When a C atom (in a molecule with no bond to the surface; bonded to 3 H and N) of intact adsorbed HNEtMe on OH-terminated α-cristobalite SiO2(101) bearing 4.9 single Si–OH groups per square nanometer (adsorbate coverage of 0.61 per nm²) is calculated with PBEsol ΔSCF on r²SCAN+rVV10 geometries (remark: not checked against measurements; at best metastable, as a reacted form is lower), the core-level C 1s binding-energy shift (relative to C bonded to 3 H and N in gaseous HNEtMe) is 0.32 eV.